Calculated properties

When FeSi-type RuSi (P213) (+0.8% uniaxial strain along [110]) is calculated with PBEsol, the energy relative to the unstrained structure is 0.763 meV/atom and the uniaxial stress (+ tensile, − compressive) is 2.367 GPa.

We ran PBEsol on Ca₂Au₅Al₂ (P4/mmm) ((100) in-plane biaxial strain of +0.5%) and found that its energy relative to the unstrained structure is 0.360 meV/atom and its average of the two in-plane principal stresses (tension taken as positive) is 0.468 GPa.